Calculated properties

crystal, symmetry, case, theory, remark, result
Ni4S, "P-42_1c, #114", "(001) surface plane, 5.0 Å film", GGA-PBEsol, -, density of states within about 0.2 eV of the Fermi level 1.424 states/eV per atom
TaAlB, "Cmcm, #63", -, v2-sregTM, -, density of states within about 0.2 eV of the Fermi level 0.330 states/eV per atom
LaInO, "P4/nmm, #129", -, GAM, doubtful, density of states within about 0.2 eV of the Fermi level 0.515 states/eV per atom
NbNi8, -, "(100) slab, about 11 Å thick ({110} on the underlying cubic axes), with Cu for the outermost Ni", HSE06, -, density of states within about 0.2 eV of the Fermi level 0.324 states/eV per atom; spin polarisation near the Fermi level -16.10 %; largest spin moment on one atom 0.652 μB